Computed values

- In5Te2Se2S in R3m, (11-20) surface, 6.2 Å film: HSE06 electronic density of states near the Fermi level (within about 0.2 eV) 0.304 states/eV per atom
- 9R lithium metal in R-3m: BLYP electronic density of states near the Fermi level (within about 0.2 eV) 0.497 states/eV per atom, mean carrier speed at the Fermi energy 7.655 10⁵ m/s
- rhombohedral La3Fe2Sb3O14 in R-3m: PBEsol formation enthalpy -2.19 eV atom⁻¹
- YSI, point defect Cl_S in a sheet, 1 in 12: r2SCAN a-axis length 4.190 angstrom, lattice constant b 5.373 angstrom, thickness t measured between outermost atomic centres 6.667 angstrom, average distance from the dopant site to its 4 nearest neighbors 2.866 angstrom, relative variation of the area per atom 0.453 %